Simulation summary

## HoICl2 [C2/m]
r²SCAN+D4 results
E_form: -2.33 eV atom⁻¹

## La2IrGa [Amm2]
r²SCAN+rVV10 results
E_form: -0.69 eV atom⁻¹